formula	system	functional	remark	preferred charge state for a Fermi level at the valence band top of amorphous InGaZn4O7 [e]	charge state of lowest formation energy at the conduction band minimum of amorphous InGaZn4O7 [e]
extra F atom at an interstitial site near the amorphous HfO2/amorphous InGaZn4O7 interface	site in a-HfO2 at 4.6 Å from interface no. 1, coordinated by 2 Hf in the +1 state and by 3 Hf in the -1 state	TASK	one site in one model; shallow levels aren't counted; includes a wider rearrangement of the stack; its depth differs with its charge	1	-1
Zn on Al's site near the interface of amorphous Al2O3 on amorphous InGaZn4O7	5.1 Å into the amorphous Al2O3 from interface 2, at a site bonded to 5 O	r2SCAN meta-GGA	one site in one model; shallow levels aren't counted	0.00	-1